First-principles data

Hf3Ru2Ni (space group P4/mmm) by DFT-PBEsol → bulk modulus K 193 GPa